We ran classical Monte Carlo in a field (on HSE06's couplings and r2SCAN+U's moments) on V3O4F2 (Pmn21) and found that its maximum volumetric magnetic entropy change for a field change of 5 T is 37 mJ/(cm³ K) and its maximum magnetic entropy change for a field change of 5 T is 8.2 J/(kg K).
When AlVO3 (R3c) is calculated with classical Monte Carlo in a field (on HSE06's couplings and r2SCAN+U's moments), the maximum volumetric magnetic entropy change for a field change of 5 T is 67 mJ/(cm³ K) and the maximum magnetic entropy change for a field change of 5 T is 14.8 J/(kg K).